Calculated properties

Within PBE, cubic YMgTl2 (space group Fm-3m) is found to have a magnetic moment per atom of 0.0 μ_B/atom.
Within HSE06, HgAl2Se4 (space group Fd-3m) is found to have a magnetic moment per atom of 0.0 μ_B/atom.
Within r2SCAN+rVV10, LaCuMgSe3 (space group Cmcm) is found to have a magnetic moment per atom of 0.0 μ_B/atom.
Within r2SCAN+rVV10, tetragonal HgZnTe2 (space group I-42d) is found to have a magnetic moment per atom of 0.0 μ_B/atom.
Within r2SCAN+rVV10, triclinic Li3Ca2Cl7 (space group P-1) is found to have a magnetic moment per atom of 0.0 μ_B/atom.
Within r2SCAN, cubic NaMgHg2 (space group Fm-3m) is found to have a magnetic moment per atom of 0.0 μ_B/atom.
Within r2SCAN, orthorhombic zinc hypophosphite (space group Pmma) is found to have a magnetic moment per atom of 0.0 μ_B/atom.
Within r2SCAN, tetragonal Ca2IrH5 (space group I4mm) is found to have a magnetic moment per atom of 0.0 μ_B/atom.
LiMoIr6 (space group P4/mmm) was studied in r2SCAN, where its magnetic moment per atom equals 0.0 μ_B/atom.
orthorhombic Nd3TaO7 (space group C222_1) was studied in PBEsol (remark: 4f moments left out), where its magnetic moment per atom equals 0.0 μ_B/atom.
tetragonal Li4Hg (space group I4/m) was studied in r2SCAN, where its magnetic moment per atom equals 0.0 μ_B/atom.
rhombohedral GaSn2TaO6 (space group R3) was studied in HSE06, where its magnetic moment per atom equals 0.0 μ_B/atom.
HoCu3Br6 (space group R3) was studied in r2SCAN (remark: 4f moments left out), where its magnetic moment per atom equals 0.0 μ_B/atom.
Within rev-vdW-DF2, orthorhombic HgTaS2 (space group Pmc2_1) is found to have a magnetic moment per atom of 0.0 μ_B/atom.
Within r2SCAN, hexagonal LiPdH2 (space group P6_3/mmc) is found to have a magnetic moment per atom of 0.0 μ_B/atom.
niobium indium carbide MAX phase was studied in r2SCAN+rVV10, where its magnetic moment per atom equals 0.0 μ_B/atom.